With DFT-PBEsol, we obtain for Zr2HfO6 (No. 8) a calculated Eg of 3.96 eV.
Calculations on Ga3Sc2YN6 (No. 164) (at the lattice parameters of YSc2Al3N6) with RS-DDH yield a calculated Eg of 1.10 eV.
Calculations on HfZrGe2O8 (Cm) with r2SCANh+SOC yield a calculated Eg of 5.35 eV.
With DFT-r2SCAN, we obtain for Ga4NAs3 (Amm2) a calculated Eg of 0.00 eV.
Calculations on SnHf2Se6 (No. 164) with N12-SX yield a calculated Eg of 1.16 eV.
With PBEsol+DMFT, we obtain for InNiAu (No. 216) (at the lattice parameters of AuAgIn) a calculated Eg of 0.00 eV.
Calculations on NaInSeTe (R3m) with DFT-HSE06 yield a calculated Eg of 1.27 eV.
Calculations on Al7CdLa2 (No. 99) with HISS yield a calculated Eg of 0.00 eV.
Calculations on Al4NiLaGe2 (No. 166) with HSE12 yield a calculated Eg of 0.00 eV.
With DFT-HSE06, we obtain for CdNaRbF6 (No. 149) (sheared by +1.5% between the [11-20] and [0001] axes) (remark: doubtful: the cell isn't fully relaxed) a calculated Eg of 0.00 eV.
Calculations on Al2Se5 (No. 87) (uniaxially strained by -1% along [100]) with SOGGA11-X yield a calculated Eg of 3.90 eV.
With DFT-HSE06, we obtain for InCoSi (No. 11) a calculated Eg of 0.00 eV.
Calculations on In2Cd2O5 (No. 160) (at the lattice parameters of Zn2In2O5) with DFT-HSE06 yield a calculated Eg of 1.93 eV.
With DFT-PBEsol, we obtain for Mg2CdZnTe4 (I-42m) a calculated Eg of 1.50 eV.
With GW (G₀W₀@r2SCAN), we obtain for ordered Pb2CdS1.5Se1.5 (No. 12) (uniaxially strained by +1.5% along [010]) a calculated Eg of 0.99 eV.
With DFT-HSE06, we obtain for IrRhMo2 (No. 47) a calculated Eg of 0.00 eV.
With HSE12s, we obtain for W2Ta2CN3 (No. 25) a calculated Eg of 0.00 eV.
In experiments on unstrained CuAlS2 (chalcopyrite, I-42d), the band gap is 3.49 eV (direct). Calculations on chalcopyrite copper aluminum sulfide (+3% uniaxial deformation along [001], cell otherwise fixed) with DFT-HSE06 yield a calculated Eg of 3.02 eV.
Calculations on AlSi3C3N (No. 6) with DFT-r2SCAN yield a calculated Eg of 3.02 eV.
With LDA (VWN), we obtain for Al3Fe5 (No. 229) a calculated Eg of 0.00 eV.
With BEEF-vdW, we obtain for ordered GeS0.5Se1.5 (No. 12) a calculated Eg of 0.00 eV.
Experimentally, Pb0.8Sn0.2Te (alloy, Fm-3m) has a band gap of 0.21 eV (300 K, p-type, electrolyte contact, near-surface region, capacitance-voltage extrapolation). Calculations on SnPb4Te5 (No. 166) with DD-PBE0 yield a calculated Eg of 0.73 eV.
Calculations on Hg6SSe4Te (P3m1) with vdW-DF-C09 yield a calculated Eg of 0.00 eV.
Calculations on MgSbO2F (P21/m) (+1% uniaxial strain along [001]) with rVV10 yield a calculated Eg of 3.44 eV.